* C18H16BNO4 (Cc, #9): r2SCAN+rVV10 ⟨q_Bader⟩(C) 0.15 e, ⟨q_Bader⟩(H) 0.10 e, ⟨q_Bader⟩(B) 2.41 e, ⟨q_Bader⟩(O) -1.37 e, ⟨q_Bader⟩(N) -1.37 e